Simulation summary

Formula  Case  Theory  Remark  Result
H/Si(001)-(2×1) with one subsurface Ge atom under the active site  reaction H(g) + H* → H2(g) (abstraction by a radical) at a surface Si atom, cell cross-section 2.36 nm² parallel to the surface  r2SCAN+rVV10  -  zero-point energy correction to the reaction energy from the separated reactants to the separated products 0.06 eV
β-phase ZrF$_{4}$(100) with a single added ZrF$_{4}$ unit  ligand transfer F* + Hacac → acac* + HF, which hands acac to the added Zr atom (originally bonded to 6 F), simulation cell with a 1.54 nm² cross-section parallel to the surface  r2SCAN+rVV10  a surface atom is also pulled from its site  zero-point energy correction to the reaction energy, from separated reactants to separated products -0.10 eV
amorphous HfO2 with 6.7 F per nm²  ligand transfer F* + Si(CH3)3(NMe2) → NMe2* + SiF(CH3)3, which hands NMe2 to a top Hf atom (originally bonded to 5 F and 1 O), 1.19 nm² cell  r2SCAN+rVV10  one patch of a glass that a learned potential made; the product has a lower form; the surface is metastable, as it has a lower form  zero-point energy correction to the reaction energy, from separated reactants to separated products 0.00 eV
(110)-oriented RuAl with a clean surface  etch step XeF2(g) → F (on 2 Al) + XeF (on 1 Ru) (XeF2 breaking its Xe-F bond), simulation cell with a 1.00 nm² cross-section parallel to the surface  r2SCAN+rVV10  r2SCAN+rVV10's magnetism here may be an artefact  difference in zero-point vibrational energy between the product and the separated reactants -0.02 eV
otherwise clean Si(001)-2×1 under +3.0% in-plane strain  reaction SiH2Cl* → SiH2* + Cl* (decomposition of an adsorbed fragment; the group's Cl moves to a surface Si atom that is three or more bonds from its site, and its Si atom bonds to a surface Si atom that is two bonds from its site) at the two atoms of one dimer (Si-SiH2Cl and Si-Cl), cell cross-section 2.51 nm² parallel to the surface  r2SCAN+rVV10  a bare dimer is flat rather than buckled in some state; on this stretched face a flat dimer may be lower; the path was followed in a higher electronic state  ZPE(final state) − ZPE(initial state) 0.00 eV
hydroxylated wurtzite ZnO(0001) with 5.6 bridging OH/nm²  reaction O-H* + O-GaEt2* → (O)2GaEt* + C2H6 (later ligand exchange; following O-H* + GaEt3 → O-GaEt2* + C2H6; the grafted Ga is bonded to one O and one OH of the surface), cell cross-section 1.08 nm² parallel to the surface  r2SCAN+rVV10  may be largely strain; the polar slab has an unscreened field  zero-point energy correction to the reaction energy to the separated products -0.02 eV
Ir(111) whose terrace holds 3.9 Cl atoms per nm²  etch step *IrCl3 + *Cl → IrCl4(g) (the Ir is an adatom, and takes Cl from the terrace), simulation cell with a 1.02 nm² cross-section parallel to the surface  r2SCAN+rVV10  the open-shell product is less sure  zero-point correction to the reaction energy to the separated products -0.02 eV
otherwise clean Si0.25Ge0.75(001)-2×1  reaction Cl* + H* → HCl(g) (recombinative desorption) at the two atoms of one dimer (Si-Cl and Si-H), 2.51 nm² cell  r2SCAN+rVV10  one random arrangement of the alloy  zero-point energy correction to the reaction energy to the separated products -0.08 eV
α-cristobalite SiO$_{2}$(101) with single silanols (one OH per surface Si) at 4.9 per nm²  reaction O-Hf(NEtMe)3* + MeNH2 → O-Hf(NHMe)(NEtMe)2* + HNEtMe (co-reactant's ligand exchange; following O-H* + Hf(NEtMe)4 → O-Hf(NEtMe)3* + HNEtMe; the grafted Hf is bonded to one O and one OH of the surface), cell cross-section 1.63 nm² parallel to the surface  r2SCAN+rVV10  other bonds change too  zero-point energy correction to the reaction energy from the separated reactants to the separated products 0.05 eV
bare Ru(0001)  reaction TiCl4 → TiCl3* + Cl* (dissociative adsorption), 1.01 nm² cell  r2SCAN+rVV10  other bonds change too  zero-point vibrational contribution to the energy of reaction, with the separated reactants as the zero of energy and the product as the final state 0.00 eV
clean (-111) face of ZrO$_{2}$ in the monoclinic phase  etch step F2(g) → F (on 1 O and 1 Zr) + F (on 1 Zr) (F2 breaking its F-F bond), computational cell spanning 1.33 nm² in the surface plane  r2SCAN+rVV10  -  zero-point energy difference, product minus isolated reactants 0.04 eV
Mo(110) whose terrace holds 0.9 O atoms per nm²  etch step *Mo + *O → MoO(g) (the Mo is an adatom, and takes O from the terrace), simulation cell with a 1.12 nm² cross-section parallel to the surface  r2SCAN+rVV10  the open-shell product is less sure  zero-point correction to the reaction energy to the separated products -0.05 eV
Zr$_{2}$Al$_{2}$O$_{7}$ (amorphous)  reaction Zr-O + HF → Zr-F + H-O of one molecule with one Zr-O bond, at a representative 2.38 Å Zr–O bond, with the attacked Zr coordinated by 7 O, and the leaving O by 1 Al and 3 Zr at 87°, 90° and 129° to that bond  r2SCAN+rVV10  a learned potential made the glass; other bonds change too; the molecule splits at another bond first  ZPE correction to the reaction energy (from the gas-phase molecule and pristine glass) 0.14 eV
clean GaN(10-10)  reaction H2O(g) → OH* + H* (dissociative adsorption; OH goes to the Ga atom and H to the N atom) at two top atoms that surface each other across a trough (bare Ga and bare N), 1.32 nm² cell  r2SCAN+rVV10  -  zero-point vibrational contribution to the energy of reaction, with the separated reactants as the zero of energy and the product as the final state 0.09 eV
a-Si$_{3}$N$_{4}$ (4.3 F nm⁻², 4.3 NH nm⁻²)  etch step (*N)2SiF2 + CH3F(g) → (*N)SiF3 + *N(CH3) (CH3F breaking the Si-N back bond; once the site has reacted with 1 HF), 1.16 nm² slab cell, reaction at the Si with starting bonds of 1.58 and 1.58 Å to F and 1.72 and 1.74 Å to N, of which the 1.72 Å one is cleaved  r2SCAN+rVV10  its edge-sharing tetrahedra may be unusually reactive; one patch of a glass that a learned potential made; one site of one small amorphous model; the surface is metastable, as it has a lower form  zero-point energy difference, product minus isolated reactants 0.08 eV
P-doped silica glass (PSG, atomic P/Si = 1/8, Si$_{32}$P$_{4}$O$_{74}$ supercell)  reaction Si-O + HCl → Si-Cl + H-O of one molecule with one Si-O bond, scissile bond of 1.63 Å chosen to give a low-energy product, attacked Si center 4-fold coordinated by O, departing O 2-fold by Si with a bond angle of 137°  r2SCAN+rVV10  the glass is a bond-switching model  ZPE correction to the reaction energy (from the gas-phase molecule and pristine glass) 0.14 eV
amorphous InGaZnO$_{4}$ surface with an OH density of 6.9 nm⁻²  reaction O-H* + O-HfCl3* → (O)2HfCl2* + HCl (later ligand exchange; following O-H* + HfCl4 → O-HfCl3* + HCl; the grafted Hf is bonded to one O and one OH of the surface), cell cross-section 1.16 nm² parallel to the surface  r2SCAN+rVV10  one patch of a glass that a learned potential made  zero-point energy correction to the reaction energy to the separated products -0.15 eV
fluorinated α-Al$_{2}$O$_{3}$(0001) with 15.3×10¹⁴ F/cm²  ligand transfer F* + SiCl3(CH3) → Cl* + SiFCl2(CH3), which hands Cl to a top Al atom (originally bonded to 3 O and 3 F), simulation cell with a 1.37 nm² cross-section parallel to the surface  r2SCAN+rVV10  a surface atom is also pulled from its site; the product has a lower form  zero-point energy correction to the reaction energy, from separated reactants to separated products -0.02 eV
otherwise adsorbate-free AlN(10-10) surface  reaction In(CH3)3(g) + NH2* → NH(In(CH3)2)* + CH4(g) (exchange with a surface group; the two bonds swap partners) at a surface Al atom, neighbouring N site occupied by H, cell area 1.23 nm²  r2SCAN+rVV10  other bonds change too; the reference surface relaxed to a lower form; the surface rearranged as it relaxed  zero-point energy correction to the reaction energy from the separated reactants to the separated products -0.03 eV
hydrogen-passivated Ge(100)-2×1 surface with one hydrogen atom on each dimer atom  etch step (*Ge)2(*GeH)GeH + CF3(g) → (*Ge)2(*GeH)Ge• + CHF3(g) (CF3• taking H), computational cell spanning 1.28 nm² in the surface plane  r2SCAN+rVV10  -  zero-point energy correction to the reaction energy from separated reactants to separated products 0.15 eV
Y$_{2}$Si$_{2}$O$_{7}$ (amorphous)  reaction Si-O + H2O → Si-OH + H-O of one molecule with one Si-O bond, one scissile bond (1.57 Å, chosen for a low TS), attacked Si center bound to 4 O, leaving-group O to 1 Si and 1 Y at 139° to the scissile bond  r2SCAN+rVV10  a learned potential made the glass; other bonds change too; the attacked bond doesn't fully break; includes a lasting rearrangement of the glass  ZPE correction to the reaction energy (from the gas-phase molecule and pristine glass) 0.11 eV
clean Re(0001)  etch step Cl2(g) → 2 Cl (each on 3 Re) (Cl2 breaking its Cl-Cl bond), simulation cell with a 1.05 nm² cross-section parallel to the surface  r2SCAN+rVV10  -  difference in zero-point vibrational energy between the product and the separated reactants 0.03 eV
a-SiO$_{2}$ (1 OH per 6 Si, Si$_{36}$O$_{75}$H$_{6}$ supercell)  reaction Si-OH + H2O → Si-OH + H2O of one molecule with one Si-OH bond, at a representative 1.6 Å Si–O bond, with the attacked Si coordinated by 4 O, and the leaving O by 1 H and 1 Si at 126° to that bond  r2SCAN+rVV10  the glass is a bond-switching model; an exchange, so it measures only a rearrangement of the glass  ZPE of products minus ZPE of reactants (free gas and empty glass as reactants, by-product removed to the gas phase) 0.00 eV
otherwise H-covered 4H-SiC(0001)  reaction SiH2(g) → SiH2* (addition to dangling bonds; one Si atom bonds to the bare site) at a bare Si atom, a neighbouring Si bears H, 0.98 nm² cell  r2SCAN+rVV10  a structure isn't fully relaxed  zero-point vibrational contribution to the energy of reaction, with the separated reactants as the zero of energy and the product as the final state 0.12 eV